Computed values

Compound	Symmetry	System	Method	Remark	Result
CV2	P-3m1	+2% uniaxial strain along [0001]	SCAN	-	density of states within about 0.2 eV of the Fermi level 0.413 states/eV per atom; mean Fermi velocity 2.250 10⁵ m/s; energy relative to the unstrained cell 4.905 meV/atom; uniaxial stress, positive in tension 8.189 GPa
MnZnGe	No. 129	-	LDA	not the ground state	density of states within about 0.2 eV of the Fermi level 0.663 states/eV per atom; spin polarisation near the Fermi level -23.71 %; largest spin moment on one atom 2.128 μB
La2PdZnAs2O2	P-4m2	+2.4% biaxial strain in the (110) plane	HSE06	-	density of states within about 0.2 eV of the Fermi level 0.353 states/eV per atom; energy relative to the unstrained cell 8.544 meV/atom; mean in-plane stress, positive in tension 2.967 GPa
Hf2AsP	No. 160	-	TASK	-	density of states within about 0.2 eV of the Fermi level 0.110 states/eV per atom
AgPt2Ga	No. 139	-	MS2	-	density of states within about 0.2 eV of the Fermi level 0.262 states/eV per atom; mean Fermi velocity 9.637 10⁵ m/s
TiN	P-62m	-	LDA	-	density of states within about 0.2 eV of the Fermi level 0.840 states/eV per atom
V8Pd	I4/mmm	at 3 GPa	r2SCAN+SOC	-	density of states within about 0.2 eV of the Fermi level 0.988 states/eV per atom
NbAl3	Pm-3m	-	HSE06	doubtful: the k-mesh, or the interpolation on it, may be too coarse	density of states within about 0.2 eV of the Fermi level 0.465 states/eV per atom; mean Fermi velocity 5.597 10⁵ m/s
MoRhNi	No. 194	-	r²SCAN	-	density of states within about 0.2 eV of the Fermi level 0.965 states/eV per atom; spin polarisation near the Fermi level 56.25 %; largest spin moment on one atom 0.587 μB
Mg2RuZn	Imm2	-	WC	-	density of states within about 0.2 eV of the Fermi level 0.489 states/eV per atom; mean Fermi velocity 4.596 10⁵ m/s
Ti3RuRh2	No. 123	-	HSE06	-	density of states within about 0.2 eV of the Fermi level 0.684 states/eV per atom
La2NCl	No. 166	-	LDA (VWN)	-	density of states within about 0.2 eV of the Fermi level 0.322 states/eV per atom; mean Fermi velocity 3.703 10⁵ m/s
Ti2S	No. 194	-	r²SCAN	-	density of states within about 0.2 eV of the Fermi level 0.709 states/eV per atom; shear modulus (Hill average) 71.47 GPa; Young's modulus (Hill average) 181.9 GPa; elastic constant C11 191.1 GPa; elastic constant C12 96.24 GPa; elastic constant C13 87.28 GPa
BaLaSn2Ge2	P-3m1	-	AM05	-	density of states within about 0.2 eV of the Fermi level 0.502 states/eV per atom
Mn2Co3Al	Cmmm	+1.5% biaxial strain in the (100) plane	r²SCAN	-	density of states within about 0.2 eV of the Fermi level 0.469 states/eV per atom; spin polarisation near the Fermi level 46.50 %; largest spin moment on one atom 3.058 μB; energy relative to the unstrained cell 6.679 meV/atom; mean in-plane stress, positive in tension 5.968 GPa
Sc2TeSe	No. 187	-	rev-vdW-DF2	-	density of states within about 0.2 eV of the Fermi level 0.744 states/eV per atom; mean Fermi velocity 2.746 10⁵ m/s
SrPd2GeP	No. 107	-	GGA-PBEsol	-	density of states within about 0.2 eV of the Fermi level 0.453 states/eV per atom; shear modulus (Hill average) 45.52 GPa; Young's modulus (Hill average) 118.9 GPa; elastic constant C11 173.4 GPa; elastic constant C12 47.64 GPa; elastic constant C13 79.78 GPa
Ti2Al3	No. 83	-	MS-B86bl	-	density of states within about 0.2 eV of the Fermi level 0.590 states/eV per atom
IrB	Pnma	-	HISS	-	density of states within about 0.2 eV of the Fermi level 0.064 states/eV per atom
LaPdZnGe2	No. 119	-1% (110) biaxial strain	LDA+SOC	-	density of states within about 0.2 eV of the Fermi level 0.262 states/eV per atom
V2MnFeRu4	No. 139	-	GGA-PBEsol	-	density of states within about 0.2 eV of the Fermi level 0.987 states/eV per atom; spin polarisation near the Fermi level -24.66 %; shear modulus (Hill average) 104.2 GPa; Young's modulus (Hill average) 275.3 GPa; elastic constant C11 349.1 GPa; elastic constant C12 181.9 GPa
Nb6WAl	No. 65	-	r²SCAN	-	density of states within about 0.2 eV of the Fermi level 0.755 states/eV per atom
NiNbP2	P63/mmc	on the lattice of NiMoP2	LDA	-	density of states within about 0.2 eV of the Fermi level 0.378 states/eV per atom
LiIrBi2O6	No. 146	-2.4% (11-20) biaxial strain	r²SCAN	-	density of states within about 0.2 eV of the Fermi level 0.435 states/eV per atom; energy relative to the unstrained cell 5.978 meV/atom; mean in-plane stress, positive in tension -3.195 GPa